Q: What does r²SCAN+D3(BJ) give for HfZrIr2As2 in P-4m2?
A: The ΔH_mix relative to ZrIrAs (F-43m) and HfIrAs (F-43m) is -0.461 meV per atom.